Calculated properties

RbCe2S6 in Immm was studied in r²SCAN+rVV10, where its plasma frequency equals 0.64 eV, its rms Fermi velocity equals 0.90 ×10⁵ m/s, its resistivity times mean free path equals 112 ×10⁻¹⁶ Ω m², its lowest plasma frequency equals 0.05 eV, its highest plasma frequency equals 1.11 eV and its resistivity times mean free path along best axis equals 37.4 ×10⁻¹⁶ Ω m².
CsTlPb in Cm was studied in r²SCAN, where its plasma frequency equals 2.90 eV, its rms Fermi velocity equals 6.16 ×10⁵ m/s, its resistivity times mean free path equals 37.4 ×10⁻¹⁶ Ω m², its lowest plasma frequency equals 0.50 eV, its highest plasma frequency equals 4.92 eV and its resistivity times mean free path along best axis equals 13.1 ×10⁻¹⁶ Ω m².
Within r²SCAN, Sc3PdSn3 in C2/m is found to have a plasma frequency of 2.43 eV, a rms Fermi velocity of 3.32 ×10⁵ m/s, a resistivity times mean free path of 29.0 ×10⁻¹⁶ Ω m², a lowest plasma frequency of 2.13 eV, a highest plasma frequency of 2.81 eV and a resistivity times mean free path along best axis of 22.5 ×10⁻¹⁶ Ω m².
Within r²SCAN, Zr3NiPtAuZn3 in P-6 is found to have a plasma frequency of 3.32 eV, a rms Fermi velocity of 3.59 ×10⁵ m/s, a resistivity times mean free path of 17.1 ×10⁻¹⁶ Ω m², a lowest plasma frequency of 2.22 eV, a highest plasma frequency of 4.82 eV and a resistivity times mean free path along best axis of 8.67 ×10⁻¹⁶ Ω m².
Within r²SCAN, Hf2Pd2Ga3 in C2/m is found to have a plasma frequency of 3.45 eV, a rms Fermi velocity of 4.83 ×10⁵ m/s, a resistivity times mean free path of 21.2 ×10⁻¹⁶ Ω m², a lowest plasma frequency of 2.67 eV, a highest plasma frequency of 4.01 eV and a resistivity times mean free path along best axis of 15.8 ×10⁻¹⁶ Ω m².
Within r²SCAN, Ba4Zn2Al3 in C2/m is found to have a plasma frequency of 2.20 eV, a rms Fermi velocity of 2.75 ×10⁵ m/s, a resistivity times mean free path of 32.4 ×10⁻¹⁶ Ω m², a lowest plasma frequency of 1.48 eV, a highest plasma frequency of 3.11 eV and a resistivity times mean free path along best axis of 19.2 ×10⁻¹⁶ Ω m².
Rh2SbO6 in P4_2/mnm was studied in r²SCAN, where its plasma frequency equals 0.81 eV, its rms Fermi velocity equals 1.31 ×10⁵ m/s, its resistivity times mean free path equals 105 ×10⁻¹⁶ Ω m², its lowest plasma frequency equals 0.60 eV, its highest plasma frequency equals 0.89 eV and its resistivity times mean free path along best axis equals 89.1 ×10⁻¹⁶ Ω m².
NiS2 in R-3m was studied in r²SCAN+rVV10, where its plasma frequency equals 1.99 eV, its rms Fermi velocity equals 3.30 ×10⁵ m/s, its resistivity times mean free path equals 41.8 ×10⁻¹⁶ Ω m², its lowest plasma frequency equals 1.98 eV, its highest plasma frequency equals 2.02 eV and its resistivity times mean free path along best axis equals 39.1 ×10⁻¹⁶ Ω m².
Within r²SCAN, Sr2CaPd4In3 in P-4m2 is found to have a plasma frequency of 4.13 eV, a rms Fermi velocity of 5.33 ×10⁵ m/s, a resistivity times mean free path of 16.1 ×10⁻¹⁶ Ω m², a lowest plasma frequency of 3.86 eV, a highest plasma frequency of 4.27 eV and a resistivity times mean free path along best axis of 14.8 ×10⁻¹⁶ Ω m².
Within r²SCAN, Sr8Ag2Zn in Cm is found to have a plasma frequency of 1.67 eV, a rms Fermi velocity of 2.51 ×10⁵ m/s, a resistivity times mean free path of 49.3 ×10⁻¹⁶ Ω m², a lowest plasma frequency of 1.40 eV, a highest plasma frequency of 1.79 eV and a resistivity times mean free path along best axis of 42.2 ×10⁻¹⁶ Ω m².
LaIrSbO in P4/nmm was studied in r²SCAN, where its plasma frequency equals 3.08 eV, its rms Fermi velocity equals 4.93 ×10⁵ m/s, its resistivity times mean free path equals 25.9 ×10⁻¹⁶ Ω m², its lowest plasma frequency equals 0.81 eV, its highest plasma frequency equals 3.73 eV and its resistivity times mean free path along best axis equals 17.7 ×10⁻¹⁶ Ω m².
Within r²SCAN, YScPdPt in F-43m is found to have a plasma frequency of 5.97 eV, a rms Fermi velocity of 6.75 ×10⁵ m/s and a resistivity times mean free path of 9.55 ×10⁻¹⁶ Ω m².
Within r²SCAN, Ni2RhSn in C2/m is found to have a plasma frequency of 4.10 eV, a rms Fermi velocity of 3.39 ×10⁵ m/s, a resistivity times mean free path of 12.8 ×10⁻¹⁶ Ω m², a lowest plasma frequency of 3.42 eV, a highest plasma frequency of 4.91 eV and a resistivity times mean free path along best axis of 9.66 ×10⁻¹⁶ Ω m².
LaRuP2 in P21/m was studied in r²SCAN, where its plasma frequency equals 2.53 eV, its rms Fermi velocity equals 3.42 ×10⁵ m/s, its resistivity times mean free path equals 28.1 ×10⁻¹⁶ Ω m², its lowest plasma frequency equals 1.68 eV, its highest plasma frequency equals 3.23 eV and its resistivity times mean free path along best axis equals 18.8 ×10⁻¹⁶ Ω m².
Within r²SCAN, LaFe2Al2B in P4/mmm is found to have a plasma frequency of 2.08 eV, a rms Fermi velocity of 2.74 ×10⁵ m/s, a resistivity times mean free path of 33.3 ×10⁻¹⁶ Ω m², a lowest plasma frequency of 1.71 eV, a highest plasma frequency of 2.24 eV and a resistivity times mean free path along best axis of 28.4 ×10⁻¹⁶ Ω m².
Within r²SCAN, La3AgGa3Ge2 in P-62m is found to have a plasma frequency of 2.75 eV, a rms Fermi velocity of 3.74 ×10⁵ m/s, a resistivity times mean free path of 26.4 ×10⁻¹⁶ Ω m², a lowest plasma frequency of 2.53 eV, a highest plasma frequency of 2.86 eV and a resistivity times mean free path along best axis of 25.0 ×10⁻¹⁶ Ω m².
Zr2PdPtCu2In2 in P-4m2 was studied in r²SCAN, where its plasma frequency equals 3.48 eV, its rms Fermi velocity equals 4.67 ×10⁵ m/s, its resistivity times mean free path equals 20.2 ×10⁻¹⁶ Ω m², its lowest plasma frequency equals 3.37 eV, its highest plasma frequency equals 3.53 eV and its resistivity times mean free path along best axis equals 19.3 ×10⁻¹⁶ Ω m².
Ba3Ir3In in Cmcm was studied in r²SCAN, where its plasma frequency equals 2.21 eV, its rms Fermi velocity equals 3.12 ×10⁵ m/s, its resistivity times mean free path equals 35.8 ×10⁻¹⁶ Ω m², its lowest plasma frequency equals 1.60 eV, its highest plasma frequency equals 2.57 eV and its resistivity times mean free path along best axis equals 28.4 ×10⁻¹⁶ Ω m².
Within r²SCAN+rVV10, CsYbGeTe3 in Cmcm is found to have a plasma frequency of 1.69 eV, a rms Fermi velocity of 2.02 ×10⁵ m/s, a resistivity times mean free path of 72.7 ×10⁻¹⁶ Ω m², a lowest plasma frequency of 0.20 eV, a highest plasma frequency of 2.89 eV and a resistivity times mean free path along best axis of 28.4 ×10⁻¹⁶ Ω m².
ZrZnSb2 in Amm2 was studied in r²SCAN, where its plasma frequency equals 5.01 eV, its rms Fermi velocity equals 6.41 ×10⁵ m/s, its resistivity times mean free path equals 13.7 ×10⁻¹⁶ Ω m², its lowest plasma frequency equals 4.05 eV, its highest plasma frequency equals 5.57 eV and its resistivity times mean free path along best axis equals 10.8 ×10⁻¹⁶ Ω m².
AgAu7In2Sn2 in I4/mmm was studied in r²SCAN, where its plasma frequency equals 5.15 eV, its rms Fermi velocity equals 8.22 ×10⁵ m/s, its resistivity times mean free path equals 17.4 ×10⁻¹⁶ Ω m², its lowest plasma frequency equals 3.43 eV, its highest plasma frequency equals 5.82 eV and its resistivity times mean free path along best axis equals 13.9 ×10⁻¹⁶ Ω m².
Within r²SCAN, Ti3SiN4 in Pm-3m is found to have a plasma frequency of 5.80 eV, a rms Fermi velocity of 4.93 ×10⁵ m/s and a resistivity times mean free path of 8.13 ×10⁻¹⁶ Ω m².
Within r²SCAN, Ca2Cu3 in Cmce is found to have a plasma frequency of 4.53 eV, a rms Fermi velocity of 5.74 ×10⁵ m/s, a resistivity times mean free path of 14.7 ×10⁻¹⁶ Ω m², a lowest plasma frequency of 3.31 eV, a highest plasma frequency of 5.30 eV and a resistivity times mean free path along best axis of 11.5 ×10⁻¹⁶ Ω m².
Mo4Cr5 in I4/mmm was studied in r²SCAN, where its plasma frequency equals 3.82 eV, its rms Fermi velocity equals 5.37 ×10⁵ m/s, its resistivity times mean free path equals 18.8 ×10⁻¹⁶ Ω m², its lowest plasma frequency equals 3.55 eV, its highest plasma frequency equals 4.30 eV and its resistivity times mean free path along best axis equals 15.4 ×10⁻¹⁶ Ω m².